{"formula": "TaNbO5", "sg": "Pmc2_1", "xc": "GGA-PBE", "mass per unit volume [g/cm^3]": 4.730, "average nearest-neighbor distance ⟨d_NN⟩ [angstrom]": 1.865, "cell length a [angstrom]": 3.591, "unit cell dimension b [angstrom]": 5.726, "c [angstrom]": 12.08, "Ta–neighbour distance averaged over the 5 closest atoms [angstrom]": 1.940}
{"formula": "In2GaAsP2", "sg": "P4mm", "xc": "GGA-PBE", "mass per unit volume [g/cm^3]": 5.542, "average nearest-neighbor distance ⟨d_NN⟩ [angstrom]": 2.582, "cell length a [angstrom]": 3.907, "c [angstrom]": 8.560, "In–neighbour distance averaged over the 6 closest atoms [angstrom]": 2.849, "Ga–neighbour distance averaged over the 6 closest atoms [angstrom]": 2.873}